Within HSE06, SiSn (P3m1) is found to have a computed lowest direct band-gap energy E_dir of 1.002 eV.
Ag6MgCl8 (Fm-3m) ((110)-plane biaxial strain: -1.6%) was studied in PBE0@PBE, where its computed lowest direct band-gap energy E_dir equals 3.327 eV.
ZnPbSSe (P3m1) was studied in r2SCAN, where its computed lowest direct band-gap energy E_dir equals 1.859 eV.
Zn3STe2 (C222) (+1.2% biaxial strain in the (001) plane) was studied in HSE06@PBE, where its computed lowest direct band-gap energy E_dir equals 1.991 eV.